{"formula": "ordered Cd₀.₂₅Zn₀.₇₅Te(010) slab", "sg": "Cm", "case": "4.4 Å thin film", "xc": "HSE06", "calculated E_g^dir [eV]": 3.079}